Q: What does PBEsol (partly with r2SCAN force constants) + T-matrix and Boltzmann transport give for Pt_Si in 3C-SiC (1E20 defects/cc, defect charge +2, free-carrier scattering off) (remark: the same calculation in r2SCAN missed its lab check on dopants that give free carriers; the defect's scattering is probably a little low; from a small supercell, whose images affect the defect strongly)?
A: The κph at T = 200 K is 187 W m-1 K-1, the κph at T = 400 K is 132 W m-1 K-1 and the κph at T = 600 K is 101 W m-1 K-1.

Q: What does ωB97M-V//ωB97X-D3(BJ) give for the gas-phase dissociative electron attachment e⁻ + AcOMe → CH3OCO⁻ + CH3 (parent molecule: methyl acetate) (remark: not checked against measurements)?
A: The 0 K thermochemical limit for the reaction is 2.70 eV.

Q: What does DFT (LDA) give for a rutile TiO2 supercell (8 formula units) with 1 Al substituting for Ti and 1 F for O (energetically most favorable arrangement found, stress-free monoclinic cell (Cm), referred to ideal rutile axes with a ≤ b) (remark: not checked against measurements)?
A: The lattice constant a is 4.537 Å, the lattice parameter b is 4.537 Å, the length of lattice vector c is 2.914 Å, the volume per f.u. is 30.00 Å^3 and the largest departure of a unit-cell angle from 90° is 0.8 °.

Q: What does LAK + Landauer transport give for S segregated at the fcc Ir Σ5 (210)[001] symmetric tilt GB (Ir-site substitution, solute areal density 3.03 nm⁻²) (remark: the same calculation in r2SCAN missed its lab check on pure metals' clean boundaries; the solute changed the boundary's structure; may not be converged)?
A: The impurity-induced excess boundary resistance (resistance × area) is 0.369 fΩ m², the specific resistance is 0.854 fΩ m², the mean electron reflection probability is 63.3 % and the G/A (Landauer) is 0.7411 ×10¹⁵ S/m².